Computed values

r2SCAN+rVV10 gives monoclinic Rb3BiPu3Se8 (#12) a minimum plutonium–selenium bond distance d_min of 2.87 Å, a minimum bismuth–selenium bond distance d_min of 2.94 Å and a minimum rubidium–selenium bond distance d_min of 3.39 Å.
DFT-r2SCAN gives cubic LaMgAgAl (#216) a minimum lanthanum–silver bond distance d_min of 3.12 Å, a minimum lanthanum–aluminum bond distance d_min of 3.12 Å and a minimum magnesium–silver bond distance d_min of 3.12 Å.
DFT-r2SCAN gives La2Zn4Ga3Si (P-4m2) a minimum zinc–gallium bond distance d_min of 2.47 Å, a minimum zinc–silicon bond distance d_min of 2.54 Å and a minimum lanthanum–zinc bond distance d_min of 3.29 Å.
DFT-r2SCAN predicts that orthorhombic Ta2Ru5Rh (#55) has a minimum tantalum–ruthenium bond distance d_min of 2.72 Å, a minimum ruthenium–rhodium bond distance d_min of 2.73 Å and a nearest-neighbour spacing d(Ru–Ru) of 2.73 Å.
r2SCAN+rVV10 gives tetragonal SnSbTe2 (#123) a minimum antimony–tellurium bond distance d_min of 3.15 Å and a minimum tin–tellurium bond distance d_min of 3.15 Å.
r2SCAN+U gives trigonal KLaPuCl6 (#163) a minimum lanthanum–chlorine bond distance d_min of 2.81 Å, a minimum plutonium–chlorine bond distance d_min of 2.86 Å and a minimum potassium–chlorine bond distance d_min of 3.17 Å.
r2SCAN+rVV10 predicts that cubic CsK3O2 (#224) has a minimum cesium–oxygen bond distance d_min of 2.84 Å and a minimum potassium–oxygen bond distance d_min of 2.84 Å.
DFT-r2SCAN gives tetragonal Pd2TaGa (#123) a minimum palladium–gallium bond distance d_min of 2.63 Å and a minimum palladium–tantalum bond distance d_min of 2.85 Å.
DFT-r2SCAN predicts that orthorhombic YIrGe (#62) has a minimum iridium–germanium bond distance d_min of 2.54 Å and a minimum yttrium–germanium bond distance d_min of 2.96 Å.
DFT-r2SCAN gives La2Ir3PdAs4 (P-4m2) a minimum iridium–arsenic bond distance d_min of 2.46 Å, a minimum palladium–arsenic bond distance d_min of 2.57 Å and a minimum lanthanum–arsenic bond distance d_min of 3.26 Å.
DFT-r2SCAN predicts that monoclinic Cu3Ag (#12) has a nearest-neighbour spacing d(Cu–Cu) of 2.48 Å and a minimum copper–silver bond distance d_min of 2.67 Å.
r2SCAN+U gives Cs3NpO2Cl4 (C2/c) a minimum neptunium–oxygen bond distance d_min of 1.82 Å, a minimum neptunium–chlorine bond distance d_min of 2.78 Å and a minimum cesium–oxygen bond distance d_min of 3.09 Å.